Computed values

According to PBEsol, a neutral N interstitial in MgRh4Ge6 (I-42m) (supercell size: 33 atoms) has a density of states N(E) averaged over approximately EF ± 0.4 eV of 0.238 states/eV per atom.
At the r2SCAN level, RuZnO4 (P2/c) shows a density of states N(E) averaged over approximately EF ± 0.4 eV of 0.629 states/eV per atom.